Calculated properties

Fe-substituted 2H-WS2 (P63/mmc, 4.17% of W replaced, N_Fe = 7.7×10²⁰ cm⁻³), bulk layered crystal, periodic array of neutral dopants, at the undoped r2SCAN+rVV10 lattice, site symmetry -6m2, no spin-orbit coupling by LAK on r²SCAN+rVV10 geometries (remark: not checked against measurements; another form is close in energy, and other methods may prefer it; the valence band edge is ill-defined) → centroid of the lowest minority-spin Fe d-derived conduction-band level above the VBM 1.43 eV, bottom of the lowest minority-spin Fe d level in the conduction band, above the valence band edge 1.16 eV, E_top(lowest minority-spin Fe d, CB) − E_VBM 1.69 eV, electron filling of the lowest spin-minority Fe d-derived level in the conduction band 0.0 %, localization on Fe of the lowest minority-spin Fe d level in the CB 54 %